crystal	space group	system	theory	remark	result	observed
MgAl₃ intermetallic	I4/mmm	lattice parameters set to VAl₃ values	MS-B86bl	-	near-Fermi-level density of states (DOS, window half-width ≈ 0.2 eV) 0.337 states/eV per atom; average v_F 12.89 10⁵ m/s	-
TiCoGe (titanium cobalt germanide)	P6̄2m	-	MS2	-	near-Fermi-level density of states (DOS, window half-width ≈ 0.2 eV) 0.533 states/eV per atom; DOS spin polarization near E_F -5.75 %; maximum local spin moment 0.918 Bohr magnetons	-
TaSn₂Se₄Te₂	P3m1	-	rev-vdW-DF2	-	near-Fermi-level density of states (DOS, window half-width ≈ 0.2 eV) 0.563 states/eV per atom	-
Bi₂GeN	P6₃/mmc	lattice parameters set to Sc₂GeN values	r2SCAN meta-GGA	-	near-Fermi-level density of states (DOS, window half-width ≈ 0.2 eV) 0.389 states/eV per atom	-
V₂S₃Se	P3m1	-	r2SCAN+rVV10	-	near-Fermi-level density of states (DOS, window half-width ≈ 0.2 eV) 0.227 states/eV per atom; DOS spin polarization near E_F -62.39 %; maximum local spin moment 1.005 Bohr magnetons	-
BaPdF₅ (barium palladium fluoride)	Immm	biaxial ε_∥ = +1%, (001) plane	WC	-	near-Fermi-level density of states (DOS, window half-width ≈ 0.2 eV) 0.090 states/eV per atom	-
Co₅PdCu₂ intermetallic	R3m	-	DFT (PBEsol)	-	near-Fermi-level density of states (DOS, window half-width ≈ 0.2 eV) 0.901 states/eV per atom; DOS spin polarization near E_F -63.34 %; maximum local spin moment 1.761 Bohr magnetons	-
ZrTi₂VC₄ (zirconium titanium vanadium carbide)	C2/m	biaxial ε_∥ = -1.2%, (001) plane	revTPSS	doubtful: the average over energy may be far from the value at the Fermi level itself, and can even change the other way	near-Fermi-level density of states (DOS, window half-width ≈ 0.2 eV) 0.283 states/eV per atom	-
HfZnBi intermetallic	I4/mmm	-	r2SCAN meta-GGA	-	near-Fermi-level density of states (DOS, window half-width ≈ 0.2 eV) 0.432 states/eV per atom	-
TiFe₂B₄ (titanium iron boride)	Immm	-	r2SCAN meta-GGA	doubtful	near-Fermi-level density of states (DOS, window half-width ≈ 0.2 eV) 0.501 states/eV per atom	-
Hf₄Pt₃Pd intermetallic	Pm	-	rMS-RPBEl	-	near-Fermi-level density of states (DOS, window half-width ≈ 0.2 eV) 0.495 states/eV per atom	-
La6In2C	Fm-3m	at 3 GPa	r2SCAN meta-GGA	-	near-Fermi-level density of states (DOS, window half-width ≈ 0.2 eV) 0.931 states/eV per atom	-
Zr₃Au₂In intermetallic	P4/mmm	ε_[001] = -1%, uniaxial	DFT (PBEsol)	-	near-Fermi-level density of states (DOS, window half-width ≈ 0.2 eV) 0.854 states/eV per atom; uniaxial tensile stress (negative in compression) -0.805 GPa	-
Y2TiPd6	P6/mmm	-	DFT (PBEsol)	doubtful	near-Fermi-level density of states (DOS, window half-width ≈ 0.2 eV) 0.842 states/eV per atom; maximum local spin moment 0.652 Bohr magnetons	-
Zr₂Al₂C₃ (zirconium aluminum carbide)	C2/m	-	DFT-LDA	-	near-Fermi-level density of states (DOS, window half-width ≈ 0.2 eV) 0.331 states/eV per atom	-
HfTiMo2N2	Pm	-	LAK	-	near-Fermi-level density of states (DOS, window half-width ≈ 0.2 eV) 0.417 states/eV per atom	-
VMn2	Fd-3m	-	DFT (PBEsol)	-	near-Fermi-level density of states (DOS, window half-width ≈ 0.2 eV) 1.752 states/eV per atom	-
CuBeSe₂ (copper beryllium selenide)	I4̄2d	under uniaxial strain of +1% in the [110] direction, other dimensions fixed	WC	-	near-Fermi-level density of states (DOS, window half-width ≈ 0.2 eV) 0.681 states/eV per atom	-
BiTeSe₃	P2₁/m	under an applied pressure of 2 GPa	HSE06 hybrid DFT	-	near-Fermi-level density of states (DOS, window half-width ≈ 0.2 eV) 0.235 states/eV per atom	-
Sr₃Zn intermetallic	P4/mmm	biaxial ε_∥ = +3%, (001) plane	vdW-DF2	-	near-Fermi-level density of states (DOS, window half-width ≈ 0.2 eV) 1.006 states/eV per atom; average v_F 3.141 10⁵ m/s; elastic strain energy 5.168 meV/atom; average in-plane normal stress (+ tensile, − compressive) 0.661 GPa	-
Cd₈Cu intermetallic	C2/m	-	WC	-	near-Fermi-level density of states (DOS, window half-width ≈ 0.2 eV) 0.272 states/eV per atom	-
MoRu₃Ni₂ intermetallic	Amm2	ε_[100] = +2%, uniaxial	DFT (PBEsol)	-	near-Fermi-level density of states (DOS, window half-width ≈ 0.2 eV) 1.052 states/eV per atom; elastic strain energy 6.748 meV/atom; uniaxial tensile stress (negative in compression) 8.629 GPa	-
SrRhCl₆ (strontium rhodium chloride)	R3̄m	-	DFT (PBEsol)	-	near-Fermi-level density of states (DOS, window half-width ≈ 0.2 eV) 0.772 states/eV per atom; DOS spin polarization near E_F -73.74 %; C11 7.25 GPa; C12 4.98 GPa; C13 18.93 GPa; C33 70.48 GPa	-
Ti₃W intermetallic	Immm	-	rev-vdW-DF2	-	near-Fermi-level density of states (DOS, window half-width ≈ 0.2 eV) 1.389 states/eV per atom; average v_F 2.661 10⁵ m/s	-
La₂CuAu₃Sn₄ intermetallic	P4̄m2	biaxial ε_∥ = +0.8%, (110) plane	r2SCAN meta-GGA	-	near-Fermi-level density of states (DOS, window half-width ≈ 0.2 eV) 0.373 states/eV per atom; elastic strain energy 1.139 meV/atom; average in-plane normal stress (+ tensile, − compressive) 1.022 GPa	-
Hf2Nb2CN	P3m1	-	HSE06 hybrid DFT	-	near-Fermi-level density of states (DOS, window half-width ≈ 0.2 eV) 0.448 states/eV per atom	-
NiCu₂Al₄ intermetallic	Cmmm	-	DFT (PBEsol)	-	near-Fermi-level density of states (DOS, window half-width ≈ 0.2 eV) 0.194 states/eV per atom; G_VRH 78.98 GPa; aggregate Young's modulus Y (VRH) 197.2 GPa; Poisson's ratio (Voigt–Reuss–Hill average) 0.249; polycrystalline longitudinal elastic wave velocity v_l 6.791 km s⁻¹; transverse sound velocity v_t of the polycrystalline aggregate 3.928 km s⁻¹	-
Pd₈Li intermetallic	I4/mmm	lattice parameters set to Pd₈Cu values	AM05	-	near-Fermi-level density of states (DOS, window half-width ≈ 0.2 eV) 1.346 states/eV per atom	-
CaInSn₄ intermetallic	Immm	-	vdW-DF2	-	near-Fermi-level density of states (DOS, window half-width ≈ 0.2 eV) 0.461 states/eV per atom	-
Nb₂S₃Te	-	ultrathin sheet, uniaxial Δa/a_0 = +1.6%, with a the shortest lattice vector	DFT (PBEsol)	-	near-Fermi-level density of states (DOS, window half-width ≈ 0.2 eV) 0.839 states/eV per atom; elastic strain energy 1.468 meV/atom; in-plane uniaxial stress (+ tensile, − compressive) 0.738 N/m	-
MnRh	Pm-3m	-	PBEsol+SOC	-	near-Fermi-level density of states (DOS, window half-width ≈ 0.2 eV) 0.774 states/eV per atom; maximum local spin moment 3.386 Bohr magnetons; maximum on-site orbital magnetic moment (absolute value) 0.024 Bohr magnetons	MnRh (tetragonal CuAu (L1_0) type, P4/mmm): ordered moment = 2.3 μB (for Mn, 77 K, neutron diffraction)
Sn₆PdSe₂ (tin palladium selenide)	P6̄2m	-	DFT-LDA	-	near-Fermi-level density of states (DOS, window half-width ≈ 0.2 eV) 0.424 states/eV per atom	-